Computed values

According to DFT-LDA, trigonal In$_2$NSb (space group No. 156) has a mean density of states in a window of roughly ±0.2 eV centred on E$_F$ of 0.394 states/eV per atom and an average Fermi velocity of 4.515 10⁵ m/s.
According to rSCAN, tetragonal RuIr$_2$Si$_6$ (space group No. 139) (fixed RuCo$_2$Si$_6$ cell) has a theoretical band gap of 0.00 eV.